Calculated properties

| compound | space group | case | expt. | method | bulk elastic modulus [GPa] |
|---|---|---|---|---|---|
| VGeAs | I4mm, No. 107 | - | - | HSE | 146 |
| CdInGaTe4 | I-4, No. 82 | - | - | GGA-PBEsol | 29 |
| MnPtCu2 | I4/mmm | - | - | GGA-PBEsol | 182 |
| LaAuOS | Cmme, No. 67 | - | - | GGA-PBEsol | 86 |
| Ba2SrCl6 | P-62m, No. 189 | - | - | PET-OMAD-S+D3(BJ) (machine-learned potential) | 43 |
| Na2SrSbF | P4/mmm, No. 123 | - | - | PET-MAD-S 1.6 (machine-learned potential) | 40 |
| LiTiPtAl | F-43m | - | - | GGA-PBEsol | 147 |
| AgZnVS3O | P1, No. 1 | - | - | GGA-PBEsol | 21 |
| TiSiO4 | F-43m, No. 216 | - | - | LDA | 122 |
| NbNi | P21/m, No. 11 | - | - | PET-OMat-S (machine-learned potential) | 183 |
| PdAuZn | Cm, No. 8 | - | - | HSE | 144 |
| SrO | P63/mmc | started as P63/mmc | SrO (NaCl type, Fm-3m): bulk modulus = 91 GPa (mean cation polyhedral modulus, equals crystal's by symmetry) | GGA-PBEsol | 76 |
| SrAcAlO4 | I4mm, No. 107 | - | - | GGA-PBEsol | 151 |
| AgLaPtAu | R3m | - | - | GGA-PBEsol | 96 |
| Ag2In2Zr2Te5Se | Pm, No. 6 | - | - | GGA-PBEsol | 32 |
| CsInO2 | R3m, No. 160 | - | - | PET-OMAD-S+D3(BJ) (machine-learned potential) | 96 |
| Ti6AgIn | Pm-3, No. 200 | - | - | GGA-PBEsol | 124 |
| BaMgPd2Al2 | P-3m1 | - | - | GGA-PBEsol | 61 |
| LaAuAs | P63/mmc | - | - | PET-MAD-S 1.6 (machine-learned potential) | 70 |
| InGa2Al2N5 | Imm2, No. 44 | - | - | GGA-PBEsol | 181 |
| MgScZn | P-62m, No. 189 | - | - | r²SCAN | 65 |
| Mg4SnSiO8 | I-4 | - | - | GGA-PBEsol | 103 |
| LaZnAs | P63/mmc, No. 194 | - | - | GGA-PBEsol | 79 |
| V2NiSi2 | Immm | - | - | SevenNet-0 (machine-learned potential) | 187 |